Computed values

Formula  Space group  Case  Theory  Result  measured
lithium zirconium chloride  P42/mnm  -  r²SCAN+rVV10  D_calc 2.65 g/cm³; energy above the convex hull of competing phases 13 meV atom⁻¹; atomization energy per atom 4.05 eV/atom  Li2ZrCl6 (phase not stated): density 2.5 g/cm³ (298 K)
TlBa4InTa2O12  R-3  -  r²SCAN  D_calc 8.06 g/cm³; energy above the convex hull of competing phases 2 meV atom⁻¹; atomization energy per atom 5.93 eV/atom  -
WVCu2Cs3Te8  P-1  no spin  r²SCAN+rVV10  D_calc 5.63 g/cm³; atomization energy per atom 3.48 eV/atom  -
Sc15Cs7S24  P-31m  -  r²SCAN+rVV10  D_calc 3.51 g/cm³; atomization energy per atom 5.17 eV/atom; density of states at the Fermi energy 0.228 per eV per atom  -
SnMg2Se3  C2/c  -  r²SCAN  D_calc 4.85 g/cm³; energy above the convex hull of competing phases 80 meV atom⁻¹; atomization energy per atom 3.43 eV/atom  -
LiAg3Ta4O12  R3  -  r²SCAN  D_calc 8.71 g/cm³; energy above the convex hull of competing phases 18 meV atom⁻¹; atomization energy per atom 6.20 eV/atom  -
VAcO4  P6222  no spin  r²SCAN  D_calc 4.94 g/cm³; atomization energy per atom 6.50 eV/atom  -
Os3CoY2Si4  C222  -  r²SCAN  D_calc 9.42 g/cm³; energy above the convex hull of competing phases 5 meV atom⁻¹; atomization energy per atom 6.38 eV/atom; density of states at the Fermi energy 0.46 per eV per atom  -
Nd6Mg3O2N2Se6F2  P-1  -  r²SCAN  D_calc 5.88 g/cm³; energy above the convex hull of competing phases 46 meV atom⁻¹  -
Re5W3Zr4  R-3m  -  r²SCAN  D_calc 14.36 g/cm³; energy above the convex hull of competing phases 12 meV atom⁻¹; atomization energy per atom 7.34 eV/atom; density of states at the Fermi energy 0.78 per eV per atom  -
PdCuAu3  Cm  -  r²SCAN  D_calc 15.92 g/cm³; energy above the convex hull of competing phases 17 meV atom⁻¹; atomization energy per atom 3.71 eV/atom; density of states at the Fermi energy 0.30 per eV per atom  -
Ti36Si17BiN18  P-6m2  -  r²SCAN  D_calc 4.95 g/cm³; energy above the convex hull of competing phases 85 meV atom⁻¹; atomization energy per atom 5.95 eV/atom; density of states at the Fermi energy 0.37 per eV per atom  -